Relaxed structures from a DFT study of N on O's site near the interface of amorphous Al2O3 on amorphous InGaZn4O7

They can include metastable forms and reference structures, such as a clean host or a free molecule. Learned potentials proposed many of the starting structures, and made any amorphous part.

A periodic cell (Al104Ga22In22NO309Zn88, net moment 1 μB), relaxed in HSE06:
546
Lattice="11 11 0 -11 11 0 0 0 25.5228" pbc="T T T"
Zn 3.57 4.389 0.036
Al -7.38 12.345 0.03
Al 3.62 12.346 0.032
Zn 3.569 15.391 0.034
Zn 0.559 1.345 0.18
O -2.436 7.763 0.165
Zn 0.558 12.341 0.184
O -5.483 14.881 0.162
O 5.517 14.885 0.161
O -2.437 18.76 0.165
Al -0.308 4.59 0.325
Al -0.307 15.587 0.328
Zn 2.243 6.974 0.353
Zn -0.48 7.909 0.418
Zn -5.91 8.636 0.361
Zn 5.092 8.634 0.362
Zn 2.239 17.977 0.362
Zn -0.481 18.905 0.419
Ga -4.355 11.499 0.495
Ga 6.645 11.498 0.495
O -3.995 9.731 0.562
O 7.005 9.73 0.562
In -3.422 5.83 0.658
In -3.423 16.825 0.66
O -7.798 8.843 0.767
O 3.202 8.841 0.764
O 2.997 5.614 1.417
O -4.988 7.205 1.412
O 6.012 7.202 1.415
Zn -2.382 13.296 1.412
Zn 8.619 13.296 1.411
O 2.999 16.613 1.42
O -7.041 12.857 1.688
O 3.958 12.862 1.689
O -0.564 1.557 1.819
O -0.565 12.557 1.823
O -3.228 3.982 2.053
O -0.128 4.481 2.107
O 0.867 7.606 2.088
In -3.254 8.456 2.102
In 7.749 8.453 2.1
O -4.13 12.362 2.1
O 6.868 12.364 2.098
O -3.229 14.982 2.056
O -0.127 15.479 2.11
O 0.873 18.601 2.087
In -5.281 14.195 2.262
In 5.72 14.2 2.257
Zn 4.462 6.523 2.374
Zn 4.464 17.526 2.373
O -2.347 6.589 2.542
O -2.342 17.587 2.545
Zn 1.363 5.705 2.563
Zn -8.631 8.903 2.607
Zn 2.366 8.905 2.602
Zn 1.367 16.701 2.569
Zn -0.284 10.9 2.795
Zn 10.721 10.898 2.79
O -1.466 9.362 2.942
O -1.462 20.36 2.935
O -9.318 10.685 3.034
O 1.678 10.687 3.04
Ga -7.944 11.962 3.047
Ga 3.054 11.964 3.045
Zn 0.333 2.799 3.148
Zn 0.334 13.797 3.153
O 4.864 4.872 3.302
O 4.873 15.878 3.302
Zn -0.512 7.698 3.532
Zn -0.51 18.695 3.529
In -2.069 4.828 3.633
O -7.205 7.915 3.618
O 3.792 7.917 3.612
O -4.045 9.583 3.628
O 6.957 9.587 3.619
In -2.063 15.825 3.634
O 2.178 2.452 3.787
O -6.598 11.019 3.845
O 4.398 11.019 3.842
O 2.178 13.451 3.792
Zn -4.691 11.648 3.855
Zn 6.303 11.649 3.85
O 1.954 5.47 4.439
Zn -5.713 8.944 4.439
Zn 5.291 8.941 4.426
O -5.447 13.544 4.359
O 5.544 13.548 4.355
O 1.96 16.461 4.443
In 3.429 3.863 4.636
Ga -2.365 10.007 4.588
Ga 8.637 10.008 4.579
In 3.442 14.859 4.628
O -0.797 3.4 4.676
O -0.792 14.4 4.682
Zn -5.249 5.718 4.834
O -0.734 11.16 4.783
O 10.269 11.157 4.776
Zn -5.247 16.71 4.827
O 0.914 8.382 4.862
O 0.919 19.373 4.858
O -1.045 6.307 5.013
O -1.039 17.303 5.015
Zn 2.601 7.322 5.07
Zn 2.607 18.314 5.076
Zn -9.993 10.316 5.195
Zn 1.008 10.326 5.193
O -3.424 5.019 5.279
O 7.669 11.424 5.345
O -3.422 16.017 5.277
O -3.333 11.418 5.36
O 6.339 7.367 5.539
O -4.662 7.369 5.559
In 0.378 4.835 5.726
Zn -6.744 11.471 5.731
Zn 4.246 11.461 5.731
In 0.386 15.83 5.734
O -2.084 8.624 5.771
O -2.082 19.624 5.761
Ga -2.886 6.862 5.904
Zn -1.591 12.536 5.946
Zn 9.408 12.538 5.931
Ga -2.886 17.862 5.894
O 4.635 4.639 6.083
O 4.634 15.641 6.083
O -5.917 9.741 6.199
O 5.097 9.743 6.186
O -8.598 11.218 6.2
O 2.395 11.221 6.215
In -4.56 14.222 6.186
In 6.437 14.221 6.183
In -0.269 7.938 6.59
In -0.268 18.93 6.586
O 1.79 3.578 6.654
O 1.795 14.582 6.68
O 3.227 7.739 6.844
O 3.236 18.729 6.85
Zn -4.375 10.804 6.917
Zn 6.629 10.818 6.905
Zn 1.504 1.653 7.023
O -5.633 12.459 7.026
O 5.357 12.461 7.017
Zn 1.505 12.661 7.041
O 8.176 13.453 7.144
Zn -5.687 8.13 7.233
Zn 5.299 8.133 7.208
O -2.82 13.461 7.151
O 0.546 6.161 7.411
O 0.553 17.159 7.419
O 0.716 9.47 7.494
Zn -8.241 9.589 7.453
Zn 2.738 9.588 7.47
O 0.728 20.465 7.478
O -0.314 1.465 7.592
O -0.313 12.474 7.609
O -2.276 6.91 7.726
O -2.269 17.914 7.714
Zn 4.679 5.128 7.973
Zn 4.675 16.116 7.974
Zn 2.312 6.785 8.231
O 6.247 15.045 8.191
O -4.752 15.054 8.194
Zn 2.317 17.787 8.239
Zn -1.305 2.859 8.547
Ga 1.955 3.824 8.51
O -5.407 6.757 8.539
O 5.601 6.777 8.514
O -4.239 9.655 8.459
O 6.767 9.691 8.457
Ga 1.96 14.834 8.534
Zn -6.771 12.188 8.585
Zn 4.23 12.183 8.581
Zn -1.31 13.867 8.564
Zn 0.027 21.825 8.64
Zn 0.024 10.835 8.659
Zn -3.698 5.633 8.834
Zn -4.017 13.375 8.806
Zn 6.989 13.371 8.806
Zn -3.696 16.644 8.832
O -7.17 10.303 8.927
O 3.828 10.3 8.929
O -8.466 13.106 8.873
O 2.55 13.12 8.904
Zn -0.763 5.723 8.953
Zn -0.758 16.725 8.961
O 3.092 5.117 9.086
In -2.673 8.519 9.136
In 8.311 8.523 9.112
O 3.108 16.119 9.119
O -2.221 4.47 9.346
O 0.383 4.006 9.411
O 0.385 15.012 9.427
O -2.225 15.481 9.36
O -1.508 10.134 9.711
O 9.497 10.12 9.697
O 2.343 7.748 9.848
O -5.324 12.419 9.942
O 5.679 12.41 9.936
O 2.368 18.729 9.865
Zn -5.298 10.248 10.101
Zn 5.703 10.249 10.098
O 8.559 13.043 10.082
O -2.46 13.06 10.094
O -9.84 10.947 10.249
O -0.554 7.125 10.269
O 1.166 10.966 10.264
O -0.535 18.116 10.281
O -3.464 7.1 10.414
Zn 5.505 7.245 10.396
Zn -5.473 7.278 10.402
O -3.457 18.112 10.397
In -8.151 9.604 10.694
In 2.839 9.614 10.696
Ga -2.442 11.387 10.837
Ga 8.559 11.368 10.817
In -8.874 12.669 10.964
In 2.14 12.691 10.986
Ga -2.58 3.68 11.111
Ga 1.087 7.26 11.062
Ga -2.601 14.697 11.127
Ga 1.102 18.253 11.075
Zn 3.434 5.066 11.224
O -6.234 8.844 11.245
O 4.757 8.851 11.249
Zn 3.473 16.101 11.241
Zn 0.391 4.39 11.378
Zn -0.223 9.972 11.408
O -3.834 10.41 11.389
O 7.168 10.399 11.39
Ga -5.618 13.488 11.401
Ga 5.402 13.471 11.401
O -7.34 14.14 11.447
O -4.421 14.922 11.407
O 6.605 14.89 11.37
Zn 0.396 15.403 11.392
Zn -0.226 20.946 11.392
O 3.702 14.178 11.504
Zn -2.02 6.96 11.73
Zn -2.022 17.959 11.722
O -1.408 4.935 11.847
O -7.542 11.299 11.831
O 3.475 11.314 11.829
N 4.947 6.066 11.882
O -1.41 15.938 11.86
O 1.686 5.76 12.049
O -6.052 6.143 11.952
O 1.197 8.807 12.046
O 1.203 19.807 12.046
O 0.712 2.644 12.144
O 1.712 16.762 12.063
O -1.206 11.436 12.175
O 9.782 11.406 12.172
O 0.731 13.663 12.164
O -1.592 8.657 12.654
O -1.582 19.645 12.658
Zn -4.528 5.3 12.789
O -2.53 2.637 12.901
O -2.544 13.633 12.896
Zn -4.558 16.323 12.88
Zn -6.263 7.855 12.984
Zn 4.802 7.913 12.98
Zn -3.255 9.589 13.032
Zn 7.785 9.61 13.04
Ga -0.812 1.954 13.112
O -5.393 12.649 13.143
O 5.632 12.634 13.141
Ga -0.809 12.982 13.132
Al -6.903 11.536 13.424
Al 4.121 11.537 13.423
O -2.995 6.242 13.619
O -2.989 17.241 13.646
Zn 0.023 8.581 13.697
Zn 0.04 19.58 13.697
Zn -1.326 5.289 13.798
Zn -1.325 16.288 13.81
O 3.068 7.522 13.858
O 3.015 18.537 13.892
Al 2.032 6.07 14.021
Al 2.016 17.072 14.044
Zn 1.557 2.71 14.143
O -4.651 8.34 14.106
O 6.371 8.342 14.124
Ga -3.88 13.405 14.126
Ga 7.122 13.422 14.123
Zn -6.68 14.238 14.123
Zn 4.315 14.252 14.097
O 2.744 4.43 14.236
O 0.251 6.679 14.239
Zn 1.573 13.69 14.156
O 2.733 15.43 14.242
O 0.233 17.672 14.244
O -6.77 9.994 14.35
O 4.249 9.981 14.334
O -7.832 12.664 14.294
O 3.194 12.657 14.302
O 6.191 15.067 14.348
O 0.184 1.258 14.431
O -0.429 3.759 14.401
O 0.205 12.242 14.42
O -0.462 14.731 14.404
O -4.796 15.048 14.386
O -3.782 10.653 14.618
O 7.23 10.652 14.625
O 1.262 9.622 14.835
O 1.249 20.638 14.849
Al 2.877 8.909 14.935
Al -3.431 7.322 14.977
Al -8.136 8.924 14.956
Al -3.414 18.322 14.999
Al -5.204 9.773 15.26
Al 5.808 9.776 15.27
Al -10.621 11.012 15.566
Al 0.386 10.997 15.557
O -1.965 7.834 15.849
O -3.189 12.887 15.781
O 7.804 12.895 15.78
O -1.945 18.832 15.866
O 4.362 5.684 16.025
O 1.852 6.019 15.988
O -1.271 10.422 15.963
O 9.726 10.429 15.974
Al -2.86 11.18 15.991
Al 8.142 11.191 15.999
O 4.344 16.687 16.017
O 1.827 17.009 15.999
Al -0.224 3.789 16.118
Al 0.219 6.713 16.06
Al -0.233 14.779 16.12
Al -5.092 15.771 16.086
Al 5.899 15.782 16.062
Al 0.193 17.714 16.067
Al 2.972 4.439 16.155
O -4.201 6.385 16.225
O -6.414 14.239 16.185
O 4.598 14.245 16.17
Al 2.964 15.438 16.155
O -4.173 17.374 16.25
O 1.505 3.267 16.273
O 1.498 14.259 16.267
O -0.874 5.435 16.6
O -7.813 8.413 16.599
O 3.193 8.412 16.584
O -5.666 11.165 16.566
O 5.338 11.163 16.565
O -0.892 16.423 16.596
O -4.634 8.905 16.702
O 6.37 8.9 16.71
O -3.593 4.172 16.98
Al -1.262 8.963 16.97
O -3.598 15.156 17.003
Al -1.254 19.973 16.982
O 0.342 8.196 17.064
O 0.927 11.537 17.057
O -10.086 11.554 17.068
Al -6.156 12.777 17.132
Al 4.849 12.784 17.121
O 0.341 19.192 17.078
O -1.146 2.897 17.25
O -1.142 13.879 17.255
Al 3.515 6.491 17.411
Al 3.51 17.489 17.41
Al 1.627 2.01 17.541
Al 1.626 13 17.535
Al -3.029 13.534 17.534
Al 7.97 13.553 17.528
Al -2.431 5.369 17.55
Al -2.446 16.371 17.552
O -3.255 11.007 17.732
O 7.744 11.007 17.737
Al -4.579 7.455 17.788
Al 6.426 7.459 17.806
Al 1.935 8.657 17.824
Al 1.929 19.649 17.839
O 3.069 4.734 17.941
O 3.294 12.534 17.947
O 3.07 15.727 17.938
Al -4.912 10.242 17.98
Al 6.09 10.245 17.986
O -7.711 12.533 17.957
O -4.825 13.334 18.218
O 6.177 13.345 18.21
O -5.976 6.56 18.437
O 5.025 6.563 18.444
O -3.215 6.599 18.561
O 2.423 7.203 18.624
O -3.216 17.599 18.58
O 2.422 18.193 18.632
O -1.507 9.432 18.669
O -1.508 20.434 18.679
O -8.785 10.034 18.844
O 2.225 10.034 18.84
O 1.098 2.947 18.934
O 1.099 13.938 18.93
Al -0.796 3.079 19.105
O -1.827 4.58 19.105
O -5.011 8.818 19.078
O 5.991 8.822 19.085
O -2.204 12.898 19.093
O 8.799 12.901 19.084
Al -0.797 14.075 19.106
O -1.824 15.578 19.105
Al -2.054 11.137 19.24
Al 8.947 11.142 19.243
O -5.909 11.127 19.326
O 5.095 11.135 19.326
Al -7.669 11.333 19.256
Al 3.335 11.339 19.252
Al 2.515 4.191 19.495
Al 2.511 15.182 19.489
Al -5.255 14.1 19.726
Al 5.743 14.102 19.723
O -4.547 4.696 20.055
O 1.14 5.298 20.073
Al -5.808 5.934 20.078
Al 5.195 5.932 20.083
Al -0.991 8.509 20.065
O -7.05 14.112 20.11
O 3.948 14.109 20.107
O -4.545 15.693 20.06
O 1.142 16.29 20.075
Al -0.989 19.505 20.071
Al -2.821 5.632 20.151
O 0.735 8.411 20.152
Al -2.813 16.626 20.157
O 0.736 19.41 20.156
Al 2.032 6.962 20.332
O -0.321 11.251 20.261
O 10.677 11.255 20.266
Al 2.035 17.955 20.337
Al -9.818 10.145 20.427
Al 1.185 10.145 20.421
O -1.672 7.005 20.463
O -1.661 17.998 20.472
O 3.574 5.579 20.638
Al -5.949 8.641 20.569
Al 5.05 8.642 20.573
O -3.24 10.807 20.556
O 7.762 10.813 20.559
O 3.575 16.578 20.64
O -8.55 11.417 20.792
O 2.45 11.419 20.787
O -0.467 3.031 20.944
Al -4.891 11.343 20.858
Al 6.11 11.347 20.864
O -0.463 14.026 20.943
O -7.677 8.33 20.977
O 3.321 8.333 20.976
O -5.092 13.066 21.148
O 5.908 13.071 21.147
O -5.139 7.156 21.189
O 5.859 7.156 21.193
Al 0.571 4.363 21.422
Al 0.574 15.357 21.424
O -1.476 9.191 21.645
O -1.477 20.19 21.648
Al -0.25 1.43 21.668
O -5.696 9.986 21.657
O 5.303 9.987 21.658
Al -0.25 12.424 21.666
Al -6.735 13.63 21.847
Al 4.261 13.633 21.846
O 2.188 3.765 22.039
O -2.626 5.552 22.02
O 2.193 14.759 22.041
O -2.625 16.549 22.026
O 1.841 6.64 22.136
O 1.842 17.637 22.138
Al -1.971 7.3 22.187
Al -2.589 10.489 22.224
Al 8.413 10.492 22.226
Al -1.969 18.296 22.192
O -10.051 10.079 22.362
O 0.95 10.079 22.357
Al 3.285 5.334 22.505
O -1.76 12.129 22.522
O 9.241 12.131 22.525
Al 3.288 16.332 22.506
Al -8.648 11.321 22.581
Al 2.352 11.321 22.577
Al -8.013 8.063 22.745
Al 2.984 8.065 22.743
O -7.038 12.148 22.77
O 3.963 12.148 22.766
O -6.283 15.079 22.819
O 4.718 15.079 22.818
O 1.072 1.621 22.928
O 1.072 12.618 22.928
O -0.214 4.82 22.957
O -3.364 7.935 23.006
O 7.636 7.93 23.009
O -4.157 11.323 22.99
O 6.842 11.326 22.988
O -0.211 15.814 22.959
Al -5.019 7.214 23.08
Al 5.979 7.213 23.083
O -6.781 6.821 23.16
O 4.216 6.823 23.16
Al -2.044 4.591 23.338
O -0.56 7.495 23.265
Al -2.041 15.585 23.34
O -0.558 18.493 23.269
Al -0.381 9.309 23.363
Al -5.928 10.564 23.379
Al 5.07 10.566 23.38
O -3.44 14.38 23.4
O 7.56 14.383 23.398
Al -0.381 20.308 23.366
O -7.739 9.845 23.477
O 3.26 9.847 23.478
Al -3.097 12.659 23.544
Al 7.902 12.662 23.544
Al 0.823 6.358 23.645
Al 0.826 17.356 23.649
Al 1.649 3.269 23.764
Al 1.649 14.266 23.766
O -2.032 9.947 23.888
O 8.967 9.947 23.89
Al -4.955 15.215 24.002
Al 6.046 15.217 24.001
O 2.28 5.091 24.082
O -5.243 8.866 24.081
O 5.756 8.866 24.081
O 2.281 16.088 24.082
O -4.457 5.877 24.211
O 1.942 7.87 24.209
O -4.461 16.876 24.214
O 1.945 18.867 24.212
Al -3.298 8.892 24.546
Al 7.702 8.89 24.546
O -7.987 13.735 24.76
O 3.015 13.734 24.759
Al -8.879 9.57 24.992
Al 2.121 9.572 24.992
O 0.392 3.168 25.085
O -1.921 4.748 25.117
O 0.301 9.538 25.072
O -5.951 11.41 25.075
O 5.049 11.411 25.075
O 0.394 14.165 25.088
O -1.92 15.744 25.12
O 0.301 20.533 25.075
O -2.983 12.473 25.267
O 8.016 12.474 25.266
O 0.349 6.157 25.413
O 0.348 17.153 25.414
O -8.826 11.32 25.486
O 2.176 11.319 25.495
